barium tantalum sulfide (BaTa2S6) (C2/m), (100) in-plane biaxial strain of +2%, no out-of-plane cell relaxation by DFT-PBEsol -> CBM effective mass 0.81 m_e
SrZnBiF (P4/nmm), +0.5% biaxial strain in the (001) plane by DFT-r2SCAN -> cell volume per atom 23 A^3/atom
VIr4Fe3 intermetallic (I4/mmm) by DFT-r2SCAN (remark: not the ground state; doubtful) -> isotropic aggregate V_S 2.526 km s⁻¹, Θ_D (elastic) 353.9 K
AsAl4B3N8 (P3m1) by r2SCAN-L -> CBM effective mass 0.79 m_e